DFT results

* Ti4PtAl7 [#47], neutral Ti-site vacancy (VTi) (next to 10 Al and 2 Ti), 24-atom supercell, elemental reference states: RPBE (remark: doubtful: it includes the strain energy of another functional's geometry) formation energy 1.91 eV
* Ga3Al3NP5 [#8], neutral Al antisite on the Ga site (AlGa) (next to 2 N and 2 P), 36-atom supercell, elemental reference states: PET-MAD-S 1.6 (machine-learned potential) formation energy -0.91 eV
* Mg3Zn2S5 [I4/mmm], neutral S vacancy (next to 4 Mg and 2 Zn), 50-atom cell, from the pure elements: r2SCAN formation energy 3.61 eV
* 3C-SiC [F-43m], neutral Si vacancy, 54-atom cell, C-rich: PBE (remark: doubtful: it includes the strain energy of another functional's geometry) formation energy 7.02 eV
* SnPtSSe3 [#156], neutral S-site vacancy (VS), 24-atom supercell, elemental reference states: LDA (remark: doubtful: it includes the strain energy of another functional's geometry) formation energy 1.72 eV
* Ta3NbC4 [#139], neutral Nb-site vacancy (VNb), 32-atom supercell, elemental reference states: PBEsol (remark: doubtful) formation energy 4.71 eV
* PbSnZnSe3 [#156], neutral Zn-site vacancy (VZn), 24-atom supercell, elemental reference states: RPBE (remark: doubtful: it includes the strain energy of another functional's geometry) formation energy 0.51 eV
* BiSbSe3, neutral Bi antisite on the Se site (BiSe) (next to 3 Bi) in a sheet, +1.5% in-plane biaxial strain, 35-atom supercell, referenced to the pure elements: PBEsol formation energy 1.46 eV
* ferroelectric LiNbO3 [#161], neutral interstitial Li (Li(i)), 40-atom supercell, elemental reference states: AM05 (remark: doubtful: it includes the strain energy of another functional's geometry) formation energy -0.66 eV
* SiGe [#1], neutral Si-site vacancy (VSi) (site 4 of 5), Si-rich environment, 30 atoms per supercell: r2SCAN (remark: doubtful: it includes the strain energy of another functional's geometry) formation energy 3.30 eV
* MgZnO2 [#166], neutral Mg-site vacancy (VMg), 28-atom supercell, elemental reference states: LDA formation energy 7.52 eV
* SnSiO4 [#7], neutral O-site vacancy (VO) (site 2 of 4), 24-atom supercell, elemental reference states: SCAN (remark: doubtful: it includes the strain energy of another functional's geometry) formation energy 5.29 eV
* scrutinyite (PbO2), neutral interstitial O (O(i)), Pb-rich environment, 24 atoms per supercell: LDA (remark: doubtful: it includes the strain energy of another functional's geometry) formation energy 2.76 eV
* 4H-Ge [#194], neutral interstitial Ge (Ge(i)), 32-atom supercell, elemental reference states: Tersoff (force field) formation energy 3.92 eV
* YFe4Al8 [#139], neutral Fe antisite on the Al site (FeAl) (14-fold site), 26-atom supercell, elemental reference states: PBE (remark: doubtful: it includes the strain energy of another functional's geometry) formation energy 0.78 eV
* WPtS3Te [P3m1], neutral Pt-on-W antisite, 24-atom cell, from the pure elements: PET-MAD-S 1.6 (machine-learned potential) (remark: doubtful: it includes the strain energy of another functional's geometry) formation energy 2.23 eV